First-principles data

Calculations on a (11-20) slab of Ni4InSb (P-6m2, no. 187) (4.2 Å thick film) with DFT-LDA yield a surface energy γ of 1.33 J/m2.
With GGA-PBE, we obtain for the (0001) surface of C40 NbSi2 (P6222) (8.8 Å film) (remark: doubtful: it includes the strain energy of another functional's geometry) a surface energy γ of 2.28 J/m2.
Calculations on the (11-20) surface of ScZnAlO4 (R3m) (4.8 Å film) with SevenNet-0 (machine-learned potential) yield a surface energy γ of 1.22 J/m2.
With GGA-PBEsol, we obtain for a (1 0 0) slab of BaSeS3 (P2_1/m, no. 11) (16.3 Å thick film) a surface energy γ of 0.32 J/m2.
Calculations on a (10-10) slab of MnCoS2 (P-3m1, no. 164) (8.5 Å thick film) with GGA-PBEsol yield a surface energy γ of 0.67 J/m2.
With GGA-PBE, we obtain for a (0 0 1) slab of orthorhombic NiGe (Pnma, no. 62) (8.8 Å thick film) a surface energy γ of 1.38 J/m2.
Calculations on a (0001) slab of WMo3 (R-3m, no. 166) (4.5 Å thick film) with GGA-PBEsol yield a surface energy γ of 3.45 J/m2.
Calculations on a (1 0 0) slab of PtNiSi2 (Pmn2_1, no. 31) (3.5 Å thick film) with DFT-LDA (remark: doubtful: it includes the strain energy of another functional's geometry) yield a surface energy γ of 1.92 J/m2.
With GGA-PBEsol, we obtain for a (1 1 0) slab of rock-salt ScS (3.6 Å thick film) a surface energy γ of 1.17 J/m2.
With GGA-PBE, we obtain for a (1 1 1) slab of L12 AuTi3 (13.9 Å thick film) a surface energy γ of 1.79 J/m2.
With PET-MAD-S 1.6 (machine-learned potential), we obtain for the (100) surface of WGe2 (I4/mmm) (8.4 Å film) a surface energy γ of 2.10 J/m2.
With GGA-PBEsol, we obtain for the (11-20) surface of ScInAlN3 (P3m1) (9.4 Å film) a surface energy γ of 2.16 J/m2.
Calculations on a (10-10) slab of L11 PtCu (4.7 Å thick film) with CHGNet 0.3.0 (machine-learned potential) yield a surface energy γ of 1.19 J/m2.
With PET-OMAD-S (machine-learned potential), we obtain for a (11-20) slab of AgCoO2 (R-3m, no. 166) (7.1 Å thick film) a surface energy γ of 1.55 J/m2.
Calculations on a (0 1 0) slab of CoCuAl2 (Pmc2_1, no. 26) (10.2 Å thick film) with SevenNet-0 (machine-learned potential) yield a surface energy γ of 1.63 J/m2.
With GGA-PBEsol, we obtain for the (010) surface of Cu2GeSe3 (Cc) (5.9 Å film) a surface energy γ of 0.37 J/m2.